At the ωB97X-D3(BJ) level, gaseous As(OH)⁻ (doublet, anion of: hydroxoarsenic) shows a harmonic wavenumber of normal mode 1 of 3 in order of increasing frequency of 575 cm^-1, a harmonic wavenumber of normal mode 2 of 3 in order of increasing frequency of 940 cm^-1 and a harmonic wavenumber of normal mode 3 of 3 in order of increasing frequency of 3908 cm^-1.

According to r²SCAN, an As dangling bond (backed by one Al, one Ga and one In) with added H near the interface of Al2O3 on As-terminated In0.5Ga0.5As(001) (1.1 Å into the In0.5Ga0.5As from interface 1, the upper As-terminated (001) face of In0.5Ga0.5As against Al2O3) (remark: one site in one model; this method missed its lab check) has an As–H bond length in charge state 0 of 1.518 Å, a harmonic As-H stretching-mode wavenumber (q = 0) of 2155 cm^-1, an anharmonic As-H stretch vibration wavenumber, q = 0 of 2077 cm^-1, a harmonic ω(As-D) at charge state 0 of 1535 cm^-1 and an anharmonic As-D stretching frequency, charge state 0 of 1495 cm^-1.

According to r²SCAN, an O atom (bonded to 1 In, 1 Ga and 2 Zn; 3.83 Å from the defect) at an O vacancy holding one H (charge -1; as H on metal; the missing O was bonded to 3 In and 1 Zn; nearest metals In at 1.7 Å, Zn at 2.0 Å, In at 2.5 Å, In at 2.7 Å and In at 2.8 Å) in low-density amorphous structure of InGaZnO4 at 5.53 grams per cubic centimetre (remark: such values missed their lab check; a learned potential made the glass; it may ionize in a larger cell; metals trap two of the electrons, and in HSE06 such forms are almost never as stable as charge +1) has a ¹⁷O C_Q of 2.25 MHz and an asymmetry ηQ of the quadrupole coupling tensor of 0.30.

At the r2SCAN on r2SCAN+rVV10 geometries level, the 6-cation-layer free-standing (110) slab of α-PbO2-structured SnO2 (Pbcn) (indexed on a 4.7 × 5.7 × 5.2 Å cell, bare) (remark: not checked against measurements) shows a surface formation energy (mean of both faces) of 1.51 J/m², a total energy referenced to the bulk rutile structure (space group P42/mnm) of 354.7 meV per cation, an energy of the parent bulk crystal relative to bulk rutile (P42/mnm) of 50.4 meV per cation and an absolute vacuum-level difference between the two surfaces of 0.00 eV.

According to RPBE//rev-vdW-DF2, HCOO(ads) on Mo(110) (1.12 nm² cell) (remark: lies above a mixture of thinner and denser layers in rev-vdW-DF2) has an integral formation energy per adsorbate at 5.3 nm⁻² coverage, vs. H2O(g), CH4(g) and H2(g) of 1.09 eV and an integral formation energy per adsorbate at 8.9 nm⁻² coverage, vs. H2O(g), CH4(g) and H2(g) of 1.69 eV.

According to DD-RSH-CAM, B_O in B4 ZnO (remark: this charge state isn't settled) has a closest boron–oxygen distance, charge state +3 of 1.37 Å and a displacement of B from the lattice site in charge state +3 of 2.59 Å.

According to r2SCAN-D4//ωB97X-D3(BJ), the unimolecular decomposition of OF2(g) to OF(g) and F(g) (remark: not checked against measurements) has a ΔE_diss(0 K) of 1.70 eV.

According to RPBE ΔSCF on r2SCAN+rVV10 geometries, a surface Ir atom (bonded to 9 Ir, and to Hf of the adsorbate; level with the adsorbate-free surface's top heavy atom; one of 2 alike) beside intact adsorbed Hf(NMe2)4 on bare Ir(111) (coverage 0.98 per nm²) (remark: its lab check passed, but had no case like this) has a BE(Ir 4f7/2) relative to the Fermi edge with single-line experimental calibration of 60.26 eV and an EB(Ir 4f7/2) − EB(substrate Ir 4f7/2) of -0.55 eV.

At the r2SCAN+rVV10 level, Al–Ge co-doped polar o-phase ZrO2 (Pca2_1) with Al on 12.5% and Ge on 6.25% of cation sites, compensated by vacancies on 3.12% of O sites (stress-free, one quasi-random Zr26Al4Ge2O62 cell, single domain, axis 1 the long one and 3 along the polarization as counted from fluorite) (remark: not checked against measurements; the polar phase is strongly distorted) shows an elastic modulus C44 of 58 GPa, an elastic modulus C55 of 18 GPa and an elastic modulus C66 of 80 GPa.

At the PBE0-D3(BJ) level, the gas-phase reaction SbCl2(OMe) → SbCl2 + OMe shows a d_reactant(Sb-O), leaving ligand of 1.925 Å, a total WMBO to the leaving ligand of 0.81, a relaxed force constant of the bond that breaks of 343 N/m, a q_Bader(leaving ligand) in the reactant of -0.59 e and a non-ZPE-corrected dissociation energy to fragments in their unrelaxed geometries of 309 kJ mol⁻¹.

At the scalar-relativistic LDA level, an isolated system of one neutral lithium atom and one neutral tungsten atom (lowest electronic state found, relative to the separate atoms) (remark: not checked against measurements) shows an E_int at R = 0.125 Å of 9296.5 eV, an E_int at R = 0.15 Å of 6629.3 eV, an E_int at R = 0.2 Å of 3662.2 eV, an E_int at R = 0.25 Å of 2218.3 eV, an E_int at R = 0.3 Å of 1445.3 eV and an E_int at R = 0.35 Å of 987.5 eV.

According to optB88-vdW//rev-vdW-DF2, the splitting of surface-bound RuCl into adsorbed ruthenium and chlorine atoms on Al-terminated RuAl(100) (remark: this method puts whole depositions too far uphill) has a surface reaction energy ΔE, each adsorbate in its own cell of 0.00 eV.

At the r2SCAN+rVV10 level, H2O adsorbed on a full inhibitor layer of pyrrole (bound by pyrrole → C4H4N* + ½ H2; 4.0 per nm²) on bare Cu(111) slab (1.48 nm² cell) (remark: includes a rearrangement of the surface) shows an adsorption-induced change in cell dipole moment, positive with the positive end outward of 0.15 e Å, a work function change ΔΦ on adsorption of -0.18 eV, a zero-point correction to the adsorption energy, ΔE_ZPE of 0.10 eV and a ΔS_ads (harmonic, 250 °C, 1 bar) of -155 J/(mol K).

According to PW6B95-D3(BJ)//ωB97X-D3(BJ), the gas-phase ligand exchange SiH2Cl2 + Al(N(CH3)2)3 → SiHCl2N(CH3)2 + AlH(N(CH3)2)2 (remark: not checked against measurements) has a H(products) − H(reactants) at 298 K of 0.5 kJ mol⁻¹.

At the RPBE-D3//r2SCAN+rVV10 level, C2H4 on Si(110) terminated by one H atom per surface Si atom (coverage 0.80 per nm², reacted: C2H5 (with H from the surface, on Si)) (remark: not checked against measurements; other products may be lower) shows a reactive adsorption energy from the gas (negative if exothermic) of -1.39 eV.

According to scalar-relativistic r2SCAN, an isolated system of one neutral sodium atom and one neutral bismuth atom (lowest electronic state found) has a ΔE from the lowest to the next-lowest electronic configuration found at R = 1.4 Å of 0.17 eV, a ΔE from the lowest to the next-lowest electronic configuration found at R = 1.5 Å of 0.06 eV, a ΔE from the lowest to the next-lowest electronic configuration found at R = 1.6 Å of 0.09 eV, a ΔE from the lowest to the next-lowest electronic configuration found at R = 1.8 Å of 0.50 eV, a ΔE from the lowest to the next-lowest electronic configuration found at R = 2 Å of 0.12 eV and a ΔE from the lowest to the next-lowest electronic configuration found at R = 2.2 Å of 0.20 eV.

According to r2SCAN-D4//ωB97X-D3(BJ), the gas-phase dissociative ionization e⁻ + Si(OMe)3(OPh) → Si(OMe)2(OPh)⁺ + OCH3 + 2 e⁻ (remark: not checked against measurements) has a thermodynamic energy threshold E_thr at 0 K of 11.27 eV.

At the ωB97M-V//ωB97X-D3(BJ) level, the gas-phase dissociation RhHCl2⁻ → RhHCl + Cl⁻ (remark: not checked against measurements) shows a dissociation energy D_0 of 2.84 eV.

According to RPBE, a single Mo adatom on one layer of pseudomorphic Al on Ru(0001) (remark: not checked against measurements; functionals disagree on its spin; the added element's arrangement is assumed) has an Ea for hopping along the fast-diffusion direction of 0.183 eV.

At the CCSD(T)//PBE0-D3(BJ) level, the gas-phase reaction [In(OMe)3]2 → 2 In(OMe)3 (remark: not checked against measurements) shows a dissociation enthalpy ΔH at 298 K of 232.5 kJ mol⁻¹.

At the r2SCAN+rVV10 level, an SnS-type monolayer of GeSe (at -4% biaxial strain, uniform polarization reversal at fixed lattice, s is the path length over all atoms) (remark: not checked against measurements; the gap closes away from the polar form, so it's sensitive to the k-mesh) shows a total energy at path coordinate s = 0.14 Å referenced to the starting point of 30.7 meV per 4-atom cell, a total energy at path coordinate s = 0.32 Å referenced to the starting point of 188.1 meV per 4-atom cell, a total energy at path coordinate s = 0.49 Å referenced to the starting point of 276.1 meV per 4-atom cell, a total energy at path coordinate s = 0.65 Å referenced to the starting point of 235.1 meV per 4-atom cell and a total energy at path coordinate s = 0.86 Å referenced to the starting point of 215.1 meV per 4-atom cell.

According to PBEsol, the band of the bend of NH bonded to three Al (the 2nd highest in wavenumber of 4 such; one mode per cell) at the reacting site after the step N-H* + SiMe3(NMe2) → N-SiMe3* + HNMe2 on AlN(10-10), with one NH2 on each top Al and one H on each top N (0.9 nm² cell) (remark: the product may have lower forms) has a wave number (harmonic) of 956 cm^-1.

According to PBE0-D3(BJ)/SMD//B3LYP-D4, the aqueous cleavage of the Si-O bond of SiH(SiH3)2-OH (a cluster model of silicon) by HF with H3O⁺ (3 further explicit waters, etchant at 1 mol/L, its parts already together, associative path) (remark: this method missed its lab check) has a maximum Gibbs energy rise from the reactants or any minimum to a later transition state at 25 °C of 46.6 kJ mol⁻¹ and a base-10 logarithm of the per-bond Eyring rate in s⁻¹ at 25 °C and a pre-associated etchant concentration of 1 mol L⁻¹ of 4.6.

At the r²SCAN level, holes self-trapped as a peroxide in the +2 charge state in amorphous indium zinc oxide (In:Zn atomic ratio 1:1) (charge +2, as a peroxide ion, with O bonded to Zn at 2.01 Å, In at 2.23 Å, In at 2.63 Å, and O bonded to In at 2.16 Å, In at 2.29 Å) (remark: a learned potential made the glass) shows an interatomic distance in the O–O bond of 1.498 Å, a highest harmonic vibrational frequency of the defect atoms (host fixed) of 846 cm^-1 and a Bader charge averaged over those O atoms of -0.71 e.